Calculated properties

Calculations on CO2 on the Si(100)-(2×1):H surface, one H on every dimer atom (molecularly adsorbed at 0.85 per nm²) with HSE06-D3//r2SCAN+rVV10 (remark: not checked against measurements; at best metastable, as a reacted form is lower in r2SCAN+rVV10) yield an adsorption energy E_ads (negative = exothermic) of -0.19 eV. With optB88-vdW//rev-vdW-DF2, we obtain for Hacac adsorbed on Ir(211) (Hacac: acetylacetone (enol)) (remark: the same calculation in rev-vdW-DF2 missed its lab check) an E_ads (negative if bound) of -2.27 eV and a formation energy (gas-phase references: CH4, H2O, H2) of 2.96 eV.